Calculated properties

With rev-vdW-DF2, we obtain for the band of the In-O stretch of O bonded to Hf and In (one mode per cell) at the reacting site after the step Hf-O-H* + InMe3 → Hf-O-InMe2* + CH4 (earlier: HfCl4 binds at O-H and loses Cl as HCl, then H2O replaces the grafted group's Cl with OH, releasing HCl (three times)) on α-cristobalite SiO2(101) with a single-silanol density of 4.9 nm⁻² (1.6 nm² cell) (remark: the product may have lower forms) a mean length of the stretching bonds of 2.174 Å.
Calculations on HF2⁻ attack on a WO2(OH)-OWO2OH cluster representing WO3 with W–O bond rupture in aqueous medium (4 further explicit waters, etchant at 1 mol/L, a path on which the metal first binds the new group) with PBE0-D3(BJ)/SMD//B3LYP-D4 (remark: this method missed its lab check; includes the metal's uptake of water; the metal may hold too few waters; forms with a further bridge, which can be much lower, were left out) yield a Gibbs energy of the third intermediate relative to the separated reactants (with the bond whole and a new group other than water on the metal, 25 °C) of -66.1 kJ/mol, a Gibbs energy of the fourth transition state relative to the separated reactants (W-O breaks, 25 °C) of -43.9 kJ/mol and a Gibbs energy of the product complex relative to the separated reactants (25 °C) of -53.8 kJ/mol.
With HISS + one-dimensional multiphonon theory with HSE06 coupling, we obtain for N on O's site next to a vacancy of O in monoclinic HfO2 [P21/c] (on the O site with 4 Hf neighbours at a mean 2.20 Å and the O site with 3 Hf neighbours at a mean 2.08 Å, net spin 1 μB at charge 0 and 0 μB at charge -1, in a metastable form at charge -1) (remark: such values missed their lab check badly, and real capture can be far faster) a direct multiphonon capture cross-section at 300 K (electron capture at charge 0) of 2e-16 cm².
Calculations on the band of the Al-N stretch of NH2 bonded to Al and Mo (mixed with the wag of NH2 bonded to Al; 2 modes per cell) at the reacting site after the step N-H* + MoO2Cl2 → N-MoO2Cl* + HCl on (10-10) surface of AlN with one NH2 group bonded to each outermost aluminum and one hydrogen atom to each outermost nitrogen (0.9 nm² cell) with r2SCAN+rVV10 (remark: the product may have lower forms; less sure, as it couples to atoms that were held) yield a share of the named motion in the band of 40 %.